Compound & Functional & Result \\
\hline
monolayer PbO stacked on monolayer MoSi2N4 & r2SCAN+rVV10 with HSE06 band edges & conduction band offset E_c(PbO) − E_c(MoSi2N4) 1.86 eV \\
monolayer arsenene stacked on monolayer SnSe & r2SCAN+rVV10 with HSE06 band edges & conduction band offset E_c(arsenene) − E_c(SnSe) -0.323 eV \\